DFT results

alpha-silicon nitride (P31c), silicon-site iridium, 6c Wyckoff site, 4 N neighbors, mean distance 1.74 Å
functional: DD-RSH-CAM
remark: not converged with the cell's size; spin-orbit coupling matters here, and is left out; less sure for a partly filled d or f shell; a charge may not be stable; the carriers may be the host's own
(+/2+) charge transition level above the VBM: 0.21 eV
(+/2+) charge transition level below the CBM: 7.04 eV

SiO2 glass with six Si atoms per OH group (represented by Si36O75H6), reaction Si-OH + H2O → Si-OH + H2O of one molecule with one Si-OH bond, at one 1.61 Å bond picked as typical, with the attacked Si bonded to 4 O, and the leaving O to 1 H and 1 Si at an angle of 127° to the bond, in the product
functional: r²SCAN+rVV10
remark: the glass is a bond-switching model
Si–O_mol distance at the attacked Si: 1.61 Å